First-principles data

Q: What does transition-state theory on rev-vdW-DF2//r²SCAN+rVV10 (no better than guessing on published processes) give for the initial uptake of bis(ethylcyclopentadienyl)ruthenium after the inhibitor 1,3-dimethylimidazol-2-ylidene (100 Pa; a layer with a one-molecule gap in each cell wherever it stays) on bare (100)-oriented TiN relative to amorphous Si3N4 with surface group densities of 4.3 nm⁻² for NH2 and 4.3 nm⁻² for NH (precursor pressure of 10 Pa) (remark: this method missed its lab check on sticking probabilities; first steps on ideal surfaces, not a film's selectivity; one patch of a glass that a learned potential made; the slab has a lower form; this approach missed its lab check on selectivity; uptake on Si3N4 is rough; uptake on TiN(100) is rough)?
A: The log10 of the uptake rate on TiN(100) over that on Si3N4 (250 °C) is 6.1 and the log10 of the uptake rate on TiN(100) over that on Si3N4 (350 °C) is 5.2.